With DFT (r2SCAN), we obtain for CsDyO2 (space group P63/mmc) a density ρ of 7.38 g/cm3 and an energy above the lowest-energy combination of other phases of -36 meV per atom.
Calculations on In2SbP (space group I-42d) with r2SCAN+rVV10 yield a density ρ of 5.35 g/cm3, an energy above the lowest-energy combination of other phases of 22 meV per atom and a cohesive energy of the solid of 3.16 eV atom⁻¹.
With DFT (r2SCAN), we obtain for orthorhombic Li2O3Si (space group Cmc2_1) a density ρ of 2.55 g/cm3, an energy above the lowest-energy combination of other phases of -42 meV per atom and a cohesive energy of the solid of 5.46 eV atom⁻¹. In experiments on it, the density is 2.52 g/cm³.
With DFT (r2SCAN), we obtain for tetragonal CsPd2Sb (cesium palladium antimonide) (space group P4/nmm) a density ρ of 5.83 g/cm3, an energy above the lowest-energy combination of other phases of 212 meV per atom, a cohesive energy of the solid of 3.14 eV atom⁻¹ and a density of states at the Fermi energy of 0.68 per eV per atom.
With r2SCAN+U, we obtain for CaAu2O4 (space group I41/a) a density ρ of 9.09 g/cm3 and an energy above the lowest-energy combination of other phases of -215 meV per atom.
With DFT (r2SCAN), we obtain for rhombohedral intermetallic HfTi6Sn4 (space group R-3m) a density ρ of 7.33 g/cm3, an energy above the lowest-energy combination of other phases of 14 meV per atom, a cohesive energy of the solid of 4.71 eV atom⁻¹ and a density of states at the Fermi energy of 0.60 per eV per atom.
Calculations on cubic Mg3MnS4 (magnesium manganese sulfide) (space group P-43m) with DFT (r2SCAN) yield a density ρ of 2.36 g/cm3, an energy above the lowest-energy combination of other phases of 34 meV per atom and a cohesive energy of the solid of 4.03 eV atom⁻¹.
Calculations on orthorhombic As4La5S (space group Immm) with DFT (r2SCAN) yield a density ρ of 5.89 g/cm3, an energy above the lowest-energy combination of other phases of 4 meV per atom, a cohesive energy of the solid of 5.39 eV atom⁻¹ and a density of states at the Fermi energy of 0.24 per eV per atom.
Calculations on tetragonal Fe3S (iron sulfide) (space group I-4) with DFT (r2SCAN) yield a density ρ of 6.75 g/cm3, an energy above the lowest-energy combination of other phases of 191 meV per atom, a cohesive energy of the solid of 4.32 eV atom⁻¹ and a density of states at the Fermi energy of 0.35 per eV per atom. As measured, it has a density of 7.033 g/cm³ (Cr3P type, 298 K).
Calculations on monoclinic intermetallic NiPd2Sn4 (space group C2/m) with DFT (r2SCAN) yield a density ρ of 8.98 g/cm3, an energy above the lowest-energy combination of other phases of 16 meV per atom, a cohesive energy of the solid of 4.03 eV atom⁻¹ and a density of states at the Fermi energy of 0.33 per eV per atom.
With DFT (r2SCAN), we obtain for beta-NaFeO2-type MgN2Si a density ρ of 3.15 g/cm3, an energy above the lowest-energy combination of other phases of -215 meV per atom and a cohesive energy of the solid of 5.36 eV atom⁻¹. Measurements on it find a density of 3.12 g/cm³ (X-ray density, X-ray powder diffraction).
With DFT (r2SCAN), we obtain for MgZn2-type Mn2Th a density ρ of 9.25 g/cm3, an energy above the lowest-energy combination of other phases of 8 meV per atom, a cohesive energy of the solid of 4.15 eV atom⁻¹ and a density of states at the Fermi energy of 0.90 per eV per atom.